Computed values

HSE06 gives Y in an interstitial position in Si (N↑ − N↓ equivalent to 1 μB at q = +2 and 2 μB at q = +1) (remark: the spin is unsure; such values missed their lab check) an emission FWHM at 0 K for electron capture in charge state +2 of 0.09 eV and a luminescence band width at 0 K for capture of a hole by the defect with charge +1 of 0.10 eV.
DD-r²SCAN predicts that As on the Si site in β-N4Si3 (N↑ − N↓ equivalent to 0 μB at q = -1 and 1 μB at q = -2) (remark: it has rearranged away from the named sites; one charge is never the lowest (negative U); such values missed their lab check) has a luminescence band width at 0 K for capture of a hole by the defect with charge -2 of 0.60 eV.
DD-r²SCAN gives Co in an interstitial position in monoclinic HfO2 (N↑ − N↓ equivalent to 1 μB at q = 0 and 0 μB at q = -1) (remark: the host also self-traps holes; such values missed their lab check) a luminescence band width at 0 K for capture of a hole by the defect with charge -1 of 0.47 eV.
HSE06 gives a Si interstitial in quartz (O2Si) in #154 (N↑ − N↓ equivalent to 1 μB at q = +3 and 0 μB at q = +2) (remark: one charge is never the lowest (negative U); an unsure charge correction; such values missed their lab check) an emission FWHM at 0 K for electron capture in charge state +3 of 0.67 eV.
r2SCAN gives Au on the Si site in 4H-CSi (Si(h) site, total magnetization 2 μ_B (q = -1) and 1 μ_B (q = -2)) (remark: such values missed their lab check) an emission FWHM at 0 K for electron capture in charge state -1 of 0.29 eV and a luminescence band width at 0 K for capture of a hole by the defect with charge -2 of 0.30 eV.
HSE06 gives W in an interstitial position in gallium nitride (GaN) (total magnetic moment 1 μB for q = +3 and 2 μB for q = +2, metastable configuration at q = +2) (remark: such values missed their lab check) an emission FWHM at 0 K for electron capture in charge state +3 of 0.31 eV and a luminescence band width at 0 K for capture of a hole by the defect with charge +2 of 0.36 eV.